Computed values

When WF$_6$ on bare C-type (bixbyite) Y$_2$O$_3$(111) (coverage 0.52 × 10¹⁴ cm⁻², molecular state) is calculated with r²SCAN+rVV10, the shortest bond from adsorbate F to surface Y is 2.34 Å, the shortest bond from adsorbate W to surface O is 1.84 Å and the largest change in W-F bond length on adsorption is 0.208 Å.